DFT results

Within r²SCAN+rVV10, the reaction B-N + HBr → B-Br + H-N of one molecule with one B-N bond in amorphous sp²-bonded BN (mean over 2 typical bonds) (remark: barely checked against measurements; the glass is a bond-switching model; probably about 0.2 eV too low, to judge by coupled cluster on molecules; many such bonds gave no path; the molecule may have easier ways to react) is found to have an E(TS) − E(free molecule) − E(empty glass) of 2.55 eV and a barrier to reaction from the molecule's energetically most favourable state beside the bond of 2.32 eV.
Within r²SCAN+rVV10, the reaction La-O + H2 → La-H + H-O of one molecule with one La-O bond in La2Si2O7 glass (averaged over 3 representative bonds) (remark: barely checked against measurements; a learned potential made the glass; probably about 0.2 eV too low, to judge by coupled cluster on molecules; the search is unsure in glasses with a metal; many such bonds gave no path; at some sites the attacked bond doesn't fully break) is found to have an E(TS) − E(free molecule) − E(empty glass) of 1.95 eV.
Within PBE0-D3(BJ) on r²SCAN+rVV10 geometries, the reaction Se-Se + HCl → Se-Cl + H-Se of one molecule with one Se-Se bond in GeSe2 glass (at one 2.34 Å bond picked for a low transition state and for a low product, with the attacked Se bonded to 1 Se and 1 Ge, and the leaving Se to 1 Se and 1 Ge at an angle of 101° to the bond) (remark: barely checked against measurements; a learned potential made the glass; other bonds change too; probably about 0.2 eV too low, to judge by coupled cluster on molecules; the highest of 2 saddles; the attacked bond doesn't fully break; counted from a lower form of the glass) is found to have an E(TS) − E(free molecule) − E(empty glass) of 1.09 eV.
Within r²SCAN on r²SCAN+rVV10 geometries, the reaction Si-O + HBr → Si-Br + H-O of one molecule with one Si-O bond in OH-containing amorphous SiO2 (OH/Si molar ratio 1/6, cell composition Si36O75H6) (one typical bond, r = 1.61 Å, θ(Si–O–Si) = 156°, nearest neighbors of attacked Si: 4 O, of leaving O: 2 Si) (remark: barely checked against measurements; the glass is a bond-switching model; probably about 0.2 eV too low, to judge by coupled cluster on molecules) is found to have an E(TS) − E(free molecule) − E(empty glass) of 2.33 eV and a barrier to reaction from the molecule's energetically most favourable state beside the bond of 2.08 eV.
The reaction Si-O + CH3OH → Si-OCH3 + H-O of one molecule with one Si-O bond in hydrogen-free a-SiOC containing 9 at.% carbon (Si42C10O64 cell) (averaged over 3 representative bonds) was studied in rev-vdW-DF2 on r²SCAN+rVV10 geometries (remark: barely checked against measurements; the glass is a bond-switching model; probably about 0.2 eV too low, to judge by coupled cluster on molecules), where its E(TS) − E(free molecule) − E(empty glass) equals 1.72 eV.
The reaction Ge-Ge + H2O → Ge-OH + H-Ge of one molecule with one Ge-Ge bond in GeSe glass (averaged over 3 representative bonds) was studied in r²SCAN on r²SCAN+rVV10 geometries (remark: barely checked against measurements; a learned potential made the glass; probably about 0.2 eV too low, to judge by coupled cluster on molecules; many such bonds gave no path; at some sites the attacked bond doesn't fully break; at some sites it includes a lasting rearrangement of the glass), where its E(TS) − E(free molecule) − E(empty glass) equals 1.89 eV.
Within r²SCAN+rVV10, the reaction Si-N + HBr → Si-Br + H-N of one molecule with one Si-N bond in H-containing amorphous SiOCN (11 at.% H, simulated as Si40O40N18C10H14) (averaged over 3 representative bonds) (remark: barely checked against measurements; the glass is a bond-switching model; probably about 0.2 eV too low, to judge by coupled cluster on molecules; many such bonds gave no path; at some sites the attacked bond doesn't fully break) is found to have an E(TS) − E(free molecule) − E(empty glass) of 1.67 eV and a barrier to reaction from the molecule's energetically most favourable state beside the bond of 2.18 eV.
Within r²SCAN+rVV10, the reaction Si-N + HCl → Si-Cl + H-N of one molecule with one Si-N bond in silicon-rich amorphous SiN:H containing 13 at.% hydrogen (modeled as Si52N56H16) (at one 1.73 Å bond picked as typical, with the attacked Si bonded to 1 H, 2 N and 1 Si, and the leaving N to 3 Si at angles of 108° and 127° to the bond) (remark: barely checked against measurements; the glass is a bond-switching model; probably about 0.2 eV too low, to judge by coupled cluster on molecules; the highest of 2 saddles; the attacked bond doesn't fully break; a higher saddle may lie on the way) is found to have an E(TS) − E(free molecule) − E(empty glass) of 1.29 eV and a barrier to reaction from the molecule's energetically most favourable state beside the bond of 1.75 eV.
Within r²SCAN+rVV10, the reaction Si-N + H2 → Si-H + H-N of one molecule with one Si-N bond in amorphous Hf2Si2O5N2 (lowest found in a search over such bonds) (remark: barely checked against measurements; a learned potential made the glass; probably about 0.2 eV too low, to judge by coupled cluster on molecules; the search is unsure in glasses with a metal; the attacked bond doesn't fully break; a higher saddle may lie on the way) is found to have an E(TS) − E(free molecule) − E(empty glass) of 1.34 eV.
The etch step (*C)3CH + NF2(g) → (*C)3C• + NHF2(g) (NF2• taking H) on H-saturated diamond(111) with every topmost C atom capped by one H (0.88 nm² surface cell) was studied in HSE06-D3(BJ)//r²SCAN+rVV10 with a ωB97M-V cluster correction (remark: r2SCAN+rVV10 missed its lab check on barriers; semilocal DFT tends to lower or remove radicals' barriers), where its ΔE‡ measured from the separated reactants equals 1.04 eV and its reverse barrier height measured from the adsorbed product state equals 0.24 eV.
The reaction Se-Se + HCl → Se-Cl + H-Se of one molecule with one Se-Se bond in As2Se3 glass (single 2.36 Å Se–Se bond, a low-TS choice, attacked Se linked to 1 Se and 1 As, leaving Se linked to 1 Se and 1 As at an angle of 99° to the bond) was studied in r²SCAN on r²SCAN+rVV10 geometries (remark: barely checked against measurements; a learned potential made the glass; other bonds change too; probably about 0.2 eV too low, to judge by coupled cluster on molecules; the highest of 2 saddles; a higher saddle may lie on the way), where its E(TS) − E(free molecule) − E(empty glass) equals 1.26 eV and its barrier to reaction from the molecule's energetically most favourable state beside the bond equals 0.76 eV.
Within r²SCAN on r²SCAN+rVV10 geometries, the reaction Si-O + HBr → Si-Br + H-O of one molecule with one Si-O bond in HfSiO4 glass (one typical bond, r = 1.62 Å, θ(Si–O–Si) = 138°, nearest neighbors of attacked Si: 4 O, of leaving O: 2 Si) (remark: barely checked against measurements; a learned potential made the glass; probably about 0.2 eV too low, to judge by coupled cluster on molecules; the search is unsure in glasses with a metal) is found to have an E(TS) − E(free molecule) − E(empty glass) of 2.46 eV and a barrier to reaction from the molecule's energetically most favourable state beside the bond of 1.88 eV.
Within PBE0-D3(BJ) on r²SCAN+rVV10 geometries, the reaction Si-H + CH3OH → Si-OCH3 + H2 of one molecule with one Si-H bond in amorphous Si:H at 10 at.% H concentration (cell composition H12Si108) (one 1.49 Å Si–H bond chosen for a low-energy product, attacked Si bonded to 1 H and 3 Si, leaving H bonded to 1 Si) (remark: barely checked against measurements; a learned potential made the glass; some cells of the glass have a lower form; probably about 0.2 eV too low, to judge by coupled cluster on molecules) is found to have an E(TS) − E(free molecule) − E(empty glass) of 1.21 eV.
Within RPBE//r²SCAN+rVV10, the reaction O-H* + InMe3 → O-InMe2* + CH4 (first ligand exchange) on dried amorphous SiO2, with strained, exposed Si and 1.4 free OH per nm² (1.45 nm² supercell) (remark: r2SCAN+rVV10 missed its lab check on barriers; one patch of a glass that a learned potential made) is found to have an E(TS) − E(separated reactants) of 0.71 eV and an Ea,rev (from adsorbed products) of 1.49 eV.
Within r²SCAN+rVV10, the reaction Zr-O + NH3 → Zr-NH2 + H-O of one molecule with one Zr-O bond in Zr2Al2O7 glass (one representative scissile bond (2.17 Å), attacked Zr centre bound to 7 O, leaving-group O bound to 1 Al and 2 Zr at 97° and 107° to the scissile bond) (remark: barely checked against measurements; a learned potential made the glass; other bonds change too; probably about 0.2 eV too low, to judge by coupled cluster on molecules; the search is unsure in glasses with a metal; the attacked bond doesn't fully break) is found to have an E(TS) − E(free molecule) − E(empty glass) of 3.51 eV.
The reaction Ta-O + CH3OH → Ta-OCH3 + H-O of one molecule with one Ta-O bond in Ta2O5 glass (for one 1.9 Å Ta–O bond chosen for its low-energy transition state, attacked Ta coordinated by 6 O, leaving O by 2 Ta, Ta–O–Ta angle 130°) was studied in rev-vdW-DF2 on r²SCAN+rVV10 geometries (remark: barely checked against measurements; a learned potential made the glass; other bonds change too; probably about 0.2 eV too low, to judge by coupled cluster on molecules; the search is unsure in glasses with a metal; the attacked bond doesn't fully break), where its E(TS) − E(free molecule) − E(empty glass) equals 0.39 eV and its barrier to reaction from the molecule's energetically most favourable state beside the bond equals 0.39 eV.